First-principles data

Compound  System  Method  Remark  net atomic charge of H from Bader analysis [e]
interstitial H in a stack of amorphous Ta2O5 between TiN(001) electrodes with 5.2 more O per nm²  3.3 Å inside the electrode from interface 1, 8.6×10¹³ per cm²  GGA-PBEsol  one site in one model  -0.34
interstitial H in a stack of amorphous Al2O3 between TiN(001) electrodes with 5.2 more O per nm²  3.2 Å inside the electrode from interface 1, 8.6×10¹³ per cm²  LAK  one site in one model  -0.42